Computed values

When the reaction O-H* + SiH3(NiPr2) → O-SiH2(NiPr2)* + H2 (first ligand exchange) on a-SiO₂ (4.1 OH/nm²) (slab area 1.45 nm² per cell) is calculated with HSE06-D3(BJ)//r2SCAN+rVV10 with a CCSD(T) cluster correction (remark: not checked against measurements; includes a rearrangement after desorption; one patch of a glass that a learned potential made), the energy of desorption of the volatile reaction product is -0.22 eV.

When the etch step *CoF + *F → CoF2(g) (the Co is an adatom, and takes F from the terrace) on Co(0001) with 4.8 F per nm² on its terrace (0.84 nm² cell) is calculated with RPBE//r2SCAN+rVV10 (remark: not checked against measurements; the open-shell product is less sure), the energy to desorb the gaseous product is 1.63 eV.

We ran rev-vdW-DF2//r2SCAN+rVV10 on the reaction H* + H* → H2(g) (recombinative desorption) at neighbouring atoms of two dimers in one row (Si-H and Si-H) on otherwise clean Si(001)-2×1 in which one Ga atom sits in the nearest like top site that has no bond to the site (periodic surface cell, 2.36 nm²) (remark: not checked against measurements; a bare dimer is flat rather than buckled in some state; includes a rearrangement after desorption) and found that its desorption energy of the volatile product is -0.45 eV.

When the etch step *RuO3 + *Cl → RuO3Cl(g) (the Ru is an adatom, and takes Cl from the terrace) on Ru(0001) with 4.0 Cl per nm² on its terrace (1.01 nm² cell) is calculated with rev-vdW-DF2//r2SCAN+rVV10 (remark: not checked against measurements; a structure isn't fully relaxed; the open-shell product is less sure), the ΔE_des of the volatile product from its most stable adsorbed configuration located is 5.32 eV.

We ran RPBE//r2SCAN+rVV10 on the reaction NH2* + aniline → NHPh* + NH3 (surface group's replacement) on AlN(101̄0) passivated with one NH₂ group per top-layer Al and one H atom per top-layer N (slab area 0.93 nm² per cell) (remark: not checked against measurements; includes a rearrangement after desorption) and found that its energy of desorption of the volatile reaction product is -1.97 eV.

We ran RPBE//r2SCAN+rVV10 on the etch step *OH + *OH → *O + H2O(g) (H2O forming from OH and a neighbouring OH; once the site has reacted with 2 HBr) on bare rutile TiO2(110) (1.15 nm² cell) (remark: not checked against measurements; a better way to the gas may need less; sensitive to the slab's thickness) and found that its energy to desorb the gaseous product is 0.75 eV.

When the etch step *PtF + *F → PtF2(g) (the Pt is an adatom, and takes F from the terrace) on Pt(111) with 0.9×10¹⁴ cm⁻² F adsorbed on the terrace (1.07 nm^2 surface supercell) is calculated with rev-vdW-DF2//r2SCAN+rVV10 (remark: not checked against measurements; its electronic state is in doubt; the open-shell product is less sure; the product is barely a minimum), the energy to desorb the gaseous product is 2.46 eV.

When the reaction O-H* + Ir(acac)3 → O-Ir(acac)2* + Hacac (first ligand exchange) on monoclinic HfO₂(1̄11) ALD starting surface with 2.3 terminal hydroxyls and 2.3 bridging hydroxyls (OH) per nm² (periodic surface cell, 1.31 nm²) is calculated with RPBE//r2SCAN+rVV10 (remark: not checked against measurements), the desorption energy of the volatile product is 0.03 eV.

When the etch step *In + *PH2 + HCl(g) → *In-Cl + PH3(g) (HCl turning PH2 into PH3; once the site has reacted with 2 HCl) on bare InP(110) (1.47 nm² cell) is calculated with rev-vdW-DF2//r2SCAN+rVV10 (remark: not checked against measurements; a better way to the gas may need less; the reference surface relaxed to a lower form), the energy to desorb the gaseous product is 0.06 eV.

We ran HSE06-D3(BJ)//r2SCAN+rVV10 on the reaction H* + H* → H2(g) (recombinative desorption; both atoms leave one Ge atom) with both atoms from the first of two neighbouring top atoms that aren't dimerised (GeH-H and GeH-H) on strained Ge(001)-2x1:H (−1.5% in-plane, negative for compression) (periodic surface cell, 2.48 nm²) (remark: not checked against measurements; includes a rearrangement after desorption) and found that its desorption energy of the volatile product is -0.08 eV.

We ran rev-vdW-DF2//r2SCAN+rVV10 on the reaction SiH4(g) + Cl* → H* + SiH3Cl(g) (exchange with a surface group; the two bonds swap partners) at a surface Si atom on strained Si(001)-2x1:Cl (−1.5% in-plane, negative for compression) (periodic surface cell, 2.29 nm²) (remark: not checked against measurements; includes a rearrangement after desorption) and found that its desorption energy of the volatile product is -0.21 eV.

When the etch step *WBr + *Br → WBr2(g) (the W is an adatom, and takes Br from the terrace) on W(110) with 0.9×10¹⁴ cm⁻² Br adsorbed on the terrace (1.13 nm^2 surface supercell) is calculated with RPBE//r2SCAN+rVV10 (remark: not checked against measurements; the open-shell product is less sure), the energy to desorb the gaseous product is 5.66 eV.